First-principles data

Task: estimate the r2SCAN result for Hf3TiBi2P2 (P3m1).
Answer: D(E) averaged from about 0.4 eV below to about 0.4 eV above EF 0.337 states/eV per atom

Q: What does PBEsol give for a Hf atom occupying a U lattice site in USbTe (P4/nmm) (1 in 8)?
A: The D(E) averaged from about 0.4 eV below to about 0.4 eV above EF is 1.943 states/eV per atom, the spin polarization near EF is 84.92 %, the total magnetic moment per cell is 18.21 μ_B and the largest single-site spin moment (m_max) is 2.381 μ_B.

Q: What does HSE06 give for Au substituting for Si in A15 Mo3Si (Pm-3n) (1 in 8)?
A: The D(E) averaged from about 0.4 eV below to about 0.4 eV above EF is 0.400 states/eV per atom.

Q: What does r2SCAN+SOC give for a neutral Y vacancy (12-fold site) in Y4RuIr (C2/c) (24-atom cell)?
A: The D(E) averaged from about 0.4 eV below to about 0.4 eV above EF is 0.690 states/eV per atom.

Task: estimate the HSE06 result for intermetallic Ni₃CuAl₄ (Im3̄m).
Answer: D(E) averaged from about 0.4 eV below to about 0.4 eV above EF 0.251 states/eV per atom

Task: estimate the HSE06 result for a neutral W vacancy defect in intermetallic TaW₂Mo₅ (I4/mmm) (32-atom cell).
Answer: D(E) averaged from about 0.4 eV below to about 0.4 eV above EF 0.474 states/eV per atom

Task: estimate the vdW-DF3-opt1 result for a neutral N interstitial in intermetallic ZrPtNi₄ (F4̄3m) (24-atom cell).
Answer: D(E) averaged from about 0.4 eV below to about 0.4 eV above EF 0.970 states/eV per atom

Q: What does PBEsol give for Al₄Te₃S (Pm3̄m)?
A: The D(E) averaged from about 0.4 eV below to about 0.4 eV above EF is 0.365 states/eV per atom and the ω_max(Γ) of the simulation cell is 230.2 1/cm.